[vdW-DF-cx] Hf3ZrSe7Te (#156): density of states within about 0.4 eV of the Fermi level = 0.172 states/eV per atom
[r2SCAN+D3(BJ)] Hf2TaSSe5 (P3m1), neutral S-on-Se antisite (site 5 of 5), 36-atom cell: density of states within about 0.4 eV of the Fermi level = 0.256 states/eV per atom